First-principles data

Within LDA, Sr2AuSb (space group Amm2) is found to have a lowest zone-centre optic mode frequency (negative when imaginary) of 57.78 cm^-1.

Within PBEsol, SrPbTeO6 (space group P312) (+4.5% shear strain between [0001] and [11-20]) is found to have a lowest zone-centre optic mode frequency (negative when imaginary) of 85.33 cm^-1, a relative permittivity εr (electronic contribution, averaged over directions) of 3.970 and a directionally averaged long-wavelength refractive index of 1.992.

Within vdW-DF-cx, Ca4Bi2O (space group I4/mmm) is found to have a lowest zone-centre optic mode frequency (negative when imaginary) of 60.64 cm^-1.

Ba2Ir2RhAuB4 (space group C222) was studied in r2SCAN, where its lowest zone-centre optic mode frequency (negative when imaginary) equals 71.04 cm^-1.

Mg2Zn3O5 (space group I-4m2) was studied in PBEsol (remark: doubtful: two programs disagree under PBEsol), where its lowest zone-centre optic mode frequency (negative when imaginary) equals 75.68 cm^-1.

chalcopyrite cadmium tin arsenide (space group I-42d) was studied in PET-OMat-S (machine-learned potential), where its lowest zone-centre optic mode frequency (negative when imaginary) equals 32.15 cm^-1.

Within r2SCAN, Cs2KMoF6 (space group Fm-3m) is found to have a lowest zone-centre optic mode frequency (negative when imaginary) of 45.16 cm^-1.

CeCuGe (space group P63/mmc) (biaxial ε∥ = +1.6%, (0001) plane) was studied in PBEsol, where its lowest zone-centre optic mode frequency (negative when imaginary) equals 52.47 cm^-1.